Computed values

Calculations on Mg2Si2P2SbAs (P1) with MACE-MPA-0+D3(BJ) (machine-learned potential) yield a transverse wave speed c_T in a polycrystalline solid of 2.654 km/s and a Debye temperature from elastic constants of 312.8 K.

Calculations on trigonal GaAl5PAs5 (P3m1) with DFT (PBEsol) yield a transverse wave speed c_T in a polycrystalline solid of 3.252 km/s and a Debye temperature from elastic constants of 382.4 K.

Calculations on Pb3ZnSeTe3 (Amm2) with DFT (PBEsol) yield a transverse wave speed c_T in a polycrystalline solid of 1.481 km/s and a Debye temperature from elastic constants of 156.0 K.

Calculations on Mg4SnSiO8 (F-43m) with DFT (PBEsol) yield a transverse wave speed c_T in a polycrystalline solid of 4.382 km/s and a Debye temperature from elastic constants of 665.8 K.

With DFT (PBEsol), we obtain for monoclinic ordered CuTa0.25Nb0.75O3 (C2) a transverse wave speed c_T in a polycrystalline solid of 2.111 km/s and a Debye temperature from elastic constants of 291.5 K.

With DFT (PBEsol), we obtain for monoclinic ordered NaIn2I1.5Cl1.5 (C2) a transverse wave speed c_T in a polycrystalline solid of 1.054 km/s and a Debye temperature from elastic constants of 112.9 K.

Calculations on Sr2Pb4Sb3As (Cm) with DFT (r2SCAN) yield a transverse wave speed c_T in a polycrystalline solid of 1.606 km/s and a Debye temperature from elastic constants of 163.2 K.

With BLYP, we obtain for orthorhombic lithium metathiogermanate (Imm2) a transverse wave speed c_T in a polycrystalline solid of 2.649 km/s and a Debye temperature from elastic constants of 315.6 K.

With DFT (PBEsol), we obtain for Zr3SeS2 (R32) a transverse wave speed c_T in a polycrystalline solid of 3.724 km/s and a Debye temperature from elastic constants of 469.4 K.

With PET-MAD-S 1.6+D3(BJ) (machine-learned potential), we obtain for rhombohedral Ca3Zn3Bi2SbH3 (R3) a transverse wave speed c_T in a polycrystalline solid of 2.145 km/s and a Debye temperature from elastic constants of 262.4 K.

With DFT (PBEsol), we obtain for hexagonal CaMg7 (P-6m2) a transverse wave speed c_T in a polycrystalline solid of 2.685 km/s and a Debye temperature from elastic constants of 308.5 K.

With PET-OMat-S+D3(BJ) (machine-learned potential), we obtain for orthorhombic BeZn3S2TeSe (Amm2) a transverse wave speed c_T in a polycrystalline solid of 2.643 km/s and a Debye temperature from elastic constants of 319.4 K.

With DFT (PBEsol), we obtain for rhombohedral lanthanum(III) oxide (R-3c) a transverse wave speed c_T in a polycrystalline solid of 2.574 km/s and a Debye temperature from elastic constants of 332.8 K. In the lab, La2O3 (P-3m1) shows a Debye temperature of 433 K.

With PET-OMat-S (machine-learned potential), we obtain for monoclinic ordered BeZn0.5Cd0.5Se2 (Pm) a transverse wave speed c_T in a polycrystalline solid of 2.492 km/s and a Debye temperature from elastic constants of 296.9 K.

With DFT (r2SCAN), we obtain for monoclinic Sn3Ge3Se2S2Te2 (Cm) a transverse wave speed c_T in a polycrystalline solid of 1.827 km/s and a Debye temperature from elastic constants of 201.7 K.

With DFT (r2SCAN), we obtain for cubic ordered Na0.25Li0.75Br (Pm-3m) a transverse wave speed c_T in a polycrystalline solid of 2.262 km/s and a Debye temperature from elastic constants of 264.8 K.

Calculations on tetragonal ordered Mg0.5Cd0.5SiP2 (I-4) with PET-OMAD-S (machine-learned potential) yield a transverse wave speed c_T in a polycrystalline solid of 3.033 km/s and a Debye temperature from elastic constants of 368.3 K.

Calculations on monoclinic Rb2GeSeTe (P2_1/m) with DFT (PBEsol) yield a transverse wave speed c_T in a polycrystalline solid of 1.199 km/s and a Debye temperature from elastic constants of 118.6 K.

Calculations on monoclinic ordered Ga0.75Al0.25Sb0.75As0.25 (Cm) with DFT (PBEsol) yield a transverse wave speed c_T in a polycrystalline solid of 2.522 km/s and a Debye temperature from elastic constants of 277.7 K.

Calculations on monoclinic CdZn2SeTeS (Cm) with DFT (r2SCAN) yield a transverse wave speed c_T in a polycrystalline solid of 2.085 km/s and a Debye temperature from elastic constants of 236.5 K.

With MACE-MPA-0 (machine-learned potential), we obtain for orthorhombic ordered LaCuAl2.5Ga0.5 (Amm2) a transverse wave speed c_T in a polycrystalline solid of 3.152 km/s and a Debye temperature from elastic constants of 385.1 K.

With PET-MAD-S 1.6 (machine-learned potential), we obtain for monoclinic Zn2Cd4Te5Se (Cm) a transverse wave speed c_T in a polycrystalline solid of 1.629 km/s and a Debye temperature from elastic constants of 171.9 K.

Calculations on monoclinic ordered Cs0.4Li0.6I (C2/m) with DFT (r2SCAN) yield a transverse wave speed c_T in a polycrystalline solid of 1.278 km/s and a Debye temperature from elastic constants of 124.5 K.

Calculations on tetragonal CaHgF4 (P4/mmm) with DFT (PBEsol) yield a transverse wave speed c_T in a polycrystalline solid of 1.989 km/s and a Debye temperature from elastic constants of 278.6 K.

With MACE-MPA-0 (machine-learned potential), we obtain for monoclinic ordered Rb2PdAs1.5P0.5 (Pm) a transverse wave speed c_T in a polycrystalline solid of 1.577 km/s and a Debye temperature from elastic constants of 166.2 K.

Calculations on rhombohedral Cr3N2 (R-3m) with DFT (PBEsol) (remark: doubtful) yield a transverse wave speed c_T in a polycrystalline solid of 3.408 km/s and a Debye temperature from elastic constants of 544.0 K.

With PET-OMat-S (machine-learned potential), we obtain for monoclinic Zr2ScFe3Pt6 (C2/m) a transverse wave speed c_T in a polycrystalline solid of 2.426 km/s and a Debye temperature from elastic constants of 321.7 K.

Calculations on orthorhombic ordered LiBeAs0.25P0.75 (Imm2) with DFT (PBEsol) yield a transverse wave speed c_T in a polycrystalline solid of 4.375 km/s and a Debye temperature from elastic constants of 596.4 K.

With EAM (force field), we obtain for monoclinic Ni3PdAg (C2/c) a transverse wave speed c_T in a polycrystalline solid of 1.966 km/s and a Debye temperature from elastic constants of 278.0 K.

With DFT (PBEsol), we obtain for hexagonal Zr2GaC (P6_3/mmc) a transverse wave speed c_T in a polycrystalline solid of 3.776 km/s and a Debye temperature from elastic constants of 487.6 K.

Calculations on triclinic Cu2CdSnS2TeSe (P1) with MACE-MPA-0 (machine-learned potential) yield a transverse wave speed c_T in a polycrystalline solid of 1.847 km/s and a Debye temperature from elastic constants of 211.8 K.

With DFT (PBEsol), we obtain for cubic ordered Zn0.75Cd0.25O (Pm-3m) a transverse wave speed c_T in a polycrystalline solid of 2.863 km/s and a Debye temperature from elastic constants of 435.2 K.